First-principles data

WMo2Al (Ama2), -1.2% uniaxial strain along [001] by LDA -> density of states within about 0.2 eV of the Fermi level 0.440 states/eV per atom
LaS (lanthanum monosulfide) (Fm-3m), with the lattice vectors of LaSe by PBEsol -> density of states within about 0.2 eV of the Fermi level 0.636 states/eV per atom, mean Fermi velocity 6.382 10⁵ m/s, shear modulus (Hill average) 34.63 GPa, Young's modulus (Hill average) 85.34 GPa, elastic constant C11 128.7 GPa, elastic constant C12 15.30 GPa
NbTi2Si6 (C222) by PBEsol -> density of states within about 0.2 eV of the Fermi level 0.308 states/eV per atom
MgFeO2 (R-3m), [1-100] axis strained uniaxially by +1% by PBE -> density of states within about 0.2 eV of the Fermi level 0.445 states/eV per atom, mean Fermi velocity 1.946 10⁵ m/s, spin polarisation near the Fermi level -100 %, largest spin moment on one atom 3.500 μB, energy relative to the unstrained cell 0.591 meV/atom, uniaxial stress, positive in tension 2.124 GPa
CuAl3 (C2/m) by LDA -> density of states within about 0.2 eV of the Fermi level 0.345 states/eV per atom
TiNbSi2 (Pmm2) by PBEsol -> density of states within about 0.2 eV of the Fermi level 0.582 states/eV per atom, mean Fermi velocity 4.601 10⁵ m/s
NaCl-type tin antimonide by PBE (remark: doubtful) -> density of states within about 0.2 eV of the Fermi level 0.497 states/eV per atom
Nb2CuAl (Pmmm), (001)-plane biaxial strain: +2% by PBEsol -> density of states within about 0.2 eV of the Fermi level 0.685 states/eV per atom, mean Fermi velocity 3.722 10⁵ m/s, mean in-plane stress, positive in tension 4.499 GPa
ordered In0.625Ga0.375 (Pmmm) by PBEsol -> density of states within about 0.2 eV of the Fermi level 0.426 states/eV per atom
HfNbS4, ultrathin sheet, with the lattice vectors of HfNbSe4 by MS2 -> density of states within about 0.2 eV of the Fermi level 0.478 states/eV per atom
zinc-blende gallium bismuthide, (110)-plane biaxial strain: -2% by PBE -> density of states within about 0.2 eV of the Fermi level 0.123 states/eV per atom, energy relative to the unstrained cell 5.788 meV/atom, mean in-plane stress, positive in tension -1.396 GPa
TaMoN2 (Imm2), +1.2% uniaxial strain along [010] by PBEsol -> density of states within about 0.2 eV of the Fermi level 0.403 states/eV per atom, energy relative to the unstrained cell 3.162 meV/atom, uniaxial stress, positive in tension 8.313 GPa
TiIrO4 (I-4m2), uniaxial strain ∥ [110]: +2%, transverse dimensions constant by LDA -> density of states within about 0.2 eV of the Fermi level 0.655 states/eV per atom
CoRu (Cmcm) by optB88-vdW -> density of states within about 0.2 eV of the Fermi level 1.303 states/eV per atom
β-tin Ge (I41/amd) by r2SCAN -> density of states within about 0.2 eV of the Fermi level 0.362 states/eV per atom, mean Fermi velocity 14.42 10⁵ m/s
ordered TiGa0.5Al0.5 (Cmmm) by r2SCAN -> density of states within about 0.2 eV of the Fermi level 0.731 states/eV per atom, mean Fermi velocity 3.684 10⁵ m/s
InGaNAs (R3m), +2.4% biaxial strain in the (0001) plane, other dimensions held by r2SCAN -> density of states within about 0.2 eV of the Fermi level 0.200 states/eV per atom, energy relative to the unstrained cell 10.70 meV/atom, mean in-plane stress, positive in tension 3.564 GPa
cubic tetranickel nitride, +1% biaxial (110) strain at constant perpendicular cell length by PBE -> density of states within about 0.2 eV of the Fermi level 1.609 states/eV per atom, spin polarisation near the Fermi level -63.94 %, largest spin moment on one atom 0.723 μB, energy relative to the unstrained cell 2.748 meV/atom, mean in-plane stress, positive in tension 4.080 GPa
HgSrN (P42/mmc) by PBE -> density of states within about 0.2 eV of the Fermi level 0.303 states/eV per atom, shear modulus (Hill average) 20.41 GPa, Young's modulus (Hill average) 53.87 GPa, elastic constant C11 95.03 GPa, elastic constant C12 62.86 GPa, elastic constant C13 18.65 GPa
Ni2PdIn3 (Cmmm), +3% biaxial strain in the (001) plane, other dimensions held by LDA (VWN) -> density of states within about 0.2 eV of the Fermi level 0.560 states/eV per atom
Li4AgInPb2 (R-3m) by PBE -> density of states within about 0.2 eV of the Fermi level 0.323 states/eV per atom
LaGa2 (P6/mmm), with the lattice vectors of SrGa2 by AM05 -> density of states within about 0.2 eV of the Fermi level 0.594 states/eV per atom, mean Fermi velocity 4.681 10⁵ m/s
Pt3Ni3Pb2 (P-4m2) by PBE (remark: doubtful) -> density of states within about 0.2 eV of the Fermi level 0.365 states/eV per atom
PtNi3Al4 (Pm) by PBEsol -> density of states within about 0.2 eV of the Fermi level 0.342 states/eV per atom
ScTaVCo (P4mm), on the lattice of ScTaMnCo by PBEsol -> density of states within about 0.2 eV of the Fermi level 1.251 states/eV per atom, mean Fermi velocity 2.295 10⁵ m/s, spin polarisation near the Fermi level -15.96 %, largest spin moment on one atom 0.749 μB
Ga2NP (R3m) by PBE+D2 -> density of states within about 0.2 eV of the Fermi level 0.078 states/eV per atom
ordered W0.2Mo0.8 (Fmmm), [001], [010] shear strain component = +1.8% by rev-vdW-DF2 -> density of states within about 0.2 eV of the Fermi level 0.598 states/eV per atom
zinc-blende niobium nitride by LDA -> density of states within about 0.2 eV of the Fermi level 0.641 states/eV per atom, mean Fermi velocity 3.959 10⁵ m/s
LuNi2P2C (I4/mmm) by r2SCAN -> density of states within about 0.2 eV of the Fermi level 0.492 states/eV per atom
ZrCrN2 (P-6m2), with the lattice vectors of ZrWN2 by PBE -> density of states within about 0.2 eV of the Fermi level 0.458 states/eV per atom, mean Fermi velocity 4.089 10⁵ m/s, spin polarisation near the Fermi level 26.07 %, largest spin moment on one atom 2.874 μB
CoPtGe2 (P21) by r2SCAN -> density of states within about 0.2 eV of the Fermi level 0.415 states/eV per atom
Ni3Cu3Sn2 (Pmm2), +1% biaxial strain in the (001) plane by PBEsol -> density of states within about 0.2 eV of the Fermi level 0.548 states/eV per atom, energy relative to the unstrained cell 1.663 meV/atom, mean in-plane stress, positive in tension 2.013 GPa